First-principles data

| compound | symmetry | system | functional | remark | result |
|---|---|---|---|---|---|
| tetragonal LiPdH2 | I4_1/amd | - | r2SCAN | - | density 5.85 g/cm^3; decomposition energy ΔEd (compound minus competing phases) -47 meV atom⁻¹; crystal binding energy relative to isolated atoms 2.98 eV/atom; electronic density of states at the Fermi level N(EF) 0.08 per eV per atom |
| CoGe2 | Cmce | - | r2SCAN | - | total magnetic moment per atom 0.0 Bohr magnetons per atom |
| triclinic Bi2Zr6O15 | P-1 | - | PBEsol | - | ΔEf -3.0 eV/atom |
| Sc15Zr21B4C36 | P4/mmm | slab: large | r2SCAN | −2.49 eV on another face | meta-GGA (r2SCAN) adsorption energy for *F -0.41 eV |
| cubic Ta15C16 | Im-3m | - | r2SCAN | - | atomic volume 11 Å^3/atom |
| TiFeIr2 | Fm-3m | - | r2SCAN | - | density 14.35 g/cm^3; decomposition energy ΔEd (compound minus competing phases) 99 meV atom⁻¹; crystal binding energy relative to isolated atoms 6.45 eV/atom; electronic density of states at the Fermi level N(EF) 1.10 per eV per atom |
| orthorhombic Mg3ZnS4 | Pmn2_1 | point defect P_S | r2SCAN, against HSE06's band edges | - | acceptor PL peak energy 1.93 eV; classical capture barrier 1.67 eV |
| tetragonal CoNi2Pt | P4/mmm | - | r2SCAN | - | density 12.84 g/cm^3; decomposition energy ΔEd (compound minus competing phases) 14 meV atom⁻¹; crystal binding energy relative to isolated atoms 5.02 eV/atom; electronic density of states at the Fermi level N(EF) 0.90 per eV per atom |
| orthorhombic KSrSiTe3 | Cmce | - | r2SCAN | - | atomic volume 38 Å^3/atom |
| orthorhombic CuAl2PN4 | Pmn2_1 | - | r2SCAN+rVV10 | - | atomic volume 10 Å^3/atom |
| LiCaPr5C2Br10 | Cm | - | r2SCAN | - | ΔEf -1.7 eV/atom |
| alpha-quartz SiO2 | P3_221 | - | DD-r2SCANH | - | bandgap difference (lowest direct − fundamental, DD-r2SCANH) 0.31 eV |